With r²SCAN, we obtain for the Nb2W6Mn (01-16) surface (space group #164) an E_vac − E_F of 4.11 eV.

Calculations on the TaFe2 (311) surface (space group #227) with r²SCAN yield an E_vac − E_F of 4.32 eV.

With r²SCAN, we obtain for a (22-43) slab of niobium digermanide (NbGe2) (space group #180) an E_vac − E_F of 4.38 eV.

With r²SCAN, we obtain for the Pd2TiO6 (110) surface (space group #136) an E_vac − E_F of 7.33 eV.